Simulation summary

SnGe5Si2 (Cmm2), +1.5% biaxial strain in the (001) plane
functional: PET-OMat-S (machine-learned potential)
minimum optical phonon frequency ω_min at the Γ point (imaginary modes negative): 65.53 cm⁻¹

stannite Ag₂CdSnSe₄, (110) plane strained biaxially by +4.5%
functional: r²SCAN
minimum optical phonon frequency ω_min at the Γ point (imaginary modes negative): 32.40 cm⁻¹

VNi5 (C2/m), +1% uniaxial strain along [001]
functional: r²SCAN
minimum optical phonon frequency ω_min at the Γ point (imaginary modes negative): 181.1 cm⁻¹

Li₂ZrCl₆ (R3̄, #148)
functional: r2SCAN+D3(BJ)
minimum optical phonon frequency ω_min at the Γ point (imaginary modes negative): 95.18 cm⁻¹